InGaZnO4 quenched into the amorphous state at 3 K ps⁻¹, In atom (bonded to 5 O; to 6 O without the defect; 2.47 Å from the defect) at an O vacancy (charge +2; the missing O was bonded to 1 In and 2 Ga; nearest metals Ga at 2.2 Å, In at 2.5 Å, Ga at 2.7 Å, Ga at 3.2 Å and In at 3.7 Å) | HSE06 on r2SCAN geometries (remark: such values missed their lab check, which had only other elements; a learned potential made the glass; includes a lasting rearrangement of the glass) | ¹¹⁵In C_Q: 197 MHz